{"compound": "WTiNb2C4", "space_group": "Pmm2, orthorhombic", "method": "DFT (PBEsol)", "enthalpy of formation [eV per atom]": -0.19}
{"compound": "Mg2HgZn2Te5", "space_group": "R3m, rhombohedral", "method": "r2SCAN meta-GGA", "enthalpy of formation [eV per atom]": -0.66}
{"compound": "ScYN2", "space_group": "P4mm, tetragonal", "method": "SCAN", "remark": "doubtful: it includes the strain energy of another functional's geometry", "enthalpy of formation [eV per atom]": -2.06}
{"compound": "GaSi5", "space_group": "P-6m2, hexagonal", "method": "BLYP", "remark": "doubtful: it includes the strain energy of another functional's geometry", "enthalpy of formation [eV per atom]": 0.92}